rev-vdW-DF2 run on crystalline OsF6, molecular crystal, orthorhombic, sp. gr. Pnma, 4 f.u. per unit cell (remark: the crystal's electronic state is unsure) finished: Os-F bond length (avg.) = 1.868 Å, closest intermolecular F···F contact = 2.88 Å, intermolecular d_min(Os···F) = 3.61 Å